DFT results

When Ba<sub>2</sub>FeInO<sub>6</sub> in #123 is calculated with r²SCAN+U, the ħω_p is 2.58 eV, the square root of the mean-square Fermi velocity is 2.68 ×10⁵ m/s, the ρ<sub>0λ</sub> product is 25.6 ×10⁻¹⁶ Ω m², the minimum plasma energy ħω_p is 0.92 eV, the maximum plasma frequency is 3.10 eV and the product of resistivity and electron mean free path along the most favourable axis is 19.1 ×10⁻¹⁶ Ω m².